First-principles data

Compound & Space group & Case & Theory & Remark & Result \\
\hline
MgTa2O6 & P42/mnm & -1.5% uniaxial strain along [110] & PET-OMat-S (machine-learned potential) & - & energy relative to the unstrained cell 2.860 meV/atom; uniaxial stress, positive in tension -5.265 GPa \\
Ga$_{3}$Al$_{2}$N$_{4}$Sb & Cm, monoclinic & +3% (001) biaxial strain, out-of-plane dimension fixed & DFT-PBEsol & doubtful & energy relative to the unstrained cell 21.04 meV/atom \\
CdZnSSe & P6$_{3}$mc, hexagonal & under biaxial strain of -2% in the (10-10) plane & Stillinger-Weber (force field) & - & energy relative to the unstrained cell 8.198 meV/atom; mean in-plane stress, positive in tension -2.792 GPa \\
Hf$_{3}$PtSe$_{8}$ & P-3m1, trigonal & under biaxial strain of -4.5% in the (0001) plane & r²SCAN+D3(BJ) & - & energy relative to the unstrained cell 53.60 meV/atom; mean in-plane stress, positive in tension -8.204 GPa \\